Relaxed structures from a DFT study of the reaction CoCp(CO)2* → Co(CO)2* + (Cp)* on Co/Si-terminated CoSi(100) precovered with 6.4 Cl per nm²

They can include metastable forms and reference structures, such as a clean host or a free molecule. Learned potentials proposed many of the starting structures, and made any amorphous part.

A slab (Cl10Co64Si64), relaxed in rev-vdW-DF2 with the first 64 atoms held:
138
Lattice="12.4992 0 0 0 12.4992 0 0 0 25" pbc="T T F"
Co 0 2.219 6
Co 6.25 2.219 6
Co 3.125 5.344 6
Co 9.374 5.344 6
Co 0 8.469 6
Co 6.25 8.469 6
Co 3.125 11.594 6
Co 9.374 11.594 6
Si 0.983 0 6.055
Si 7.232 0 6.055
Si 4.107 3.125 6.055
Si 10.357 3.125 6.055
Si 0.983 6.25 6.055
Si 7.232 6.25 6.055
Si 4.107 9.374 6.055
Si 10.357 9.374 6.055
Si 4.687 0.58 6.874
Si 10.937 0.58 6.874
Co 2.468 1.562 6.929
Co 8.718 1.562 6.929
Si 1.562 3.704 6.874
Si 7.812 3.704 6.874
Co 5.593 4.687 6.929
Co 11.842 4.687 6.929
Si 4.687 6.829 6.874
Si 10.937 6.829 6.874
Co 2.468 7.812 6.929
Co 8.718 7.812 6.929
Si 1.562 9.954 6.874
Si 7.812 9.954 6.874
Co 5.593 10.937 6.929
Co 11.842 10.937 6.929
Co 4.687 2.468 8.21
Co 10.937 2.468 8.21
Co 1.562 5.593 8.21
Co 7.812 5.593 8.21
Co 4.687 8.718 8.21
Co 10.937 8.718 8.21
Co 1.562 11.842 8.21
Co 7.812 11.842 8.21
Si 0.58 1.562 8.264
Si 6.829 1.562 8.264
Si 3.704 4.687 8.264
Si 9.954 4.687 8.264
Si 0.58 7.812 8.264
Si 6.829 7.812 8.264
Si 3.704 10.937 8.264
Si 9.954 10.937 8.264
Co 5.344 0 9.139
Co 11.594 0 9.139
Si 3.125 0.983 9.084
Si 9.374 0.983 9.084
Co 2.219 3.125 9.139
Co 8.469 3.125 9.139
Si 0 4.107 9.084
Si 6.25 4.107 9.084
Co 5.344 6.25 9.139
Co 11.594 6.25 9.139
Si 3.125 7.232 9.084
Si 9.374 7.232 9.084
Co 2.219 9.374 9.139
Co 8.469 9.374 9.139
Si 0 10.357 9.084
Si 6.25 10.357 9.084
Co 0.023 2.224 10.41
Co 6.278 2.229 10.412
Co 9.38 5.345 10.435
Co 3.134 5.35 10.417
Co 0.01 8.469 10.412
Co 6.249 8.463 10.418
Co 3.143 11.588 10.424
Co 9.384 11.594 10.406
Si 4.111 3.117 10.481
Si 10.371 3.13 10.476
Si 0.977 6.242 10.493
Si 7.237 6.239 10.529
Si 10.356 9.343 10.485
Si 4.101 9.355 10.505
Si 0.992 12.489 10.47
Si 7.238 12.498 10.479
Si 4.706 0.545 11.292
Si 10.948 0.55 11.303
Co 2.496 1.517 11.322
Co 8.724 1.549 11.303
Si 1.569 3.672 11.328
Si 7.858 3.673 11.325
Co 11.875 4.654 11.335
Si 4.686 6.813 11.329
Co 2.491 7.778 11.333
Co 8.723 7.803 11.326
Si 1.569 9.924 11.328
Si 7.826 9.946 11.312
Co 5.615 10.893 11.303
Co 11.85 10.905 11.287
Co 5.611 4.642 11.352
Si 10.882 6.788 11.397
Co 10.97 2.439 12.545
Co 4.741 2.446 12.564
Co 1.59 5.585 12.586
Co 4.711 8.733 12.64
Co 11.013 8.741 12.613
Co 1.592 11.858 12.564
Co 7.868 11.908 12.604
Co 7.817 5.511 12.668
Si 0.617 7.762 12.749
Si 6.849 7.803 12.749
Si 9.966 10.927 12.716
Si 6.85 1.526 12.814
Si 0.576 1.55 12.778
Si 10.025 4.613 12.787
Si 3.674 4.685 12.753
Si 3.71 10.903 12.845
Co 2.262 3.025 13.407
Co 5.332 6.194 13.406
Si 6.344 10.323 13.444
Co 5.349 12.417 13.394
Co 11.63 12.364 13.44
Si 3.252 0.874 13.53
Co 8.502 2.951 13.53
Si 6.33 3.953 13.512
Co 11.666 6.151 13.462
Co 2.231 9.27 13.452
Co 8.469 9.384 13.451
Si 9.498 0.893 13.553
Si 0.094 10.298 13.553
Si 0.139 4.027 13.727
Si 3.23 7.159 13.747
Si 9.967 7.746 14.331
Cl 8.453 6.23 14.826
Cl 10.549 0.198 15.432
Cl 2.601 1.776 15.434
Cl 5.544 4.772 15.364
Cl 1.16 9.763 15.456
Cl 8.46 2.97 15.691
Cl 12.144 3.567 15.726
Cl 11.458 6.843 15.674
Cl 9.093 9.25 15.718
Cl 2.767 6.75 15.776
